{"compound": "HfNbTi2O8", "space_group": "Pmmm", "system": "+1% biaxial strain in the (001) plane", "method": "PBEsol", "density of states within about 0.4 eV of the Fermi level [states/eV per atom]": 0.418, "energy relative to the unstrained cell [meV/atom]": 3.643, "mean in-plane stress, positive in tension [GPa]": 5.418}